Simulation summary

transition-state theory on r2SCAN+rVV10 predicts that the reaction OH* + BuNH2 → C4H10N* + H2O (BuNH2 = butylamine) on methylated amorphous SiO2 (a model of SiOCH), with 2.8 Si-CH3 and 1.4 OH per nm² (1.45 nm² cell, gas at 10 Pa) (remark: not checked against measurements; one patch of a glass that a learned potential made; the slab may have a lower form) has an activation energy from the local Arrhenius slope for gaseous product desorption at 250 °C of 0.31 eV, a log10 of the frequency factor for desorption of the gaseous product in s⁻¹ at 250 °C of 15.0 and a lg(k_des/s⁻¹) for gaseous product desorption, T = 250 °C of 12.0.